First-principles data

r2SCAN+rVV10 gives Au2 Ba2 Bi1 (Immm) a net magnetization of 0.0 μB/atom.

GGA-PBEsol gives Ta9Sn3N4 (P-31m) a net magnetization of 0.0 μB/atom.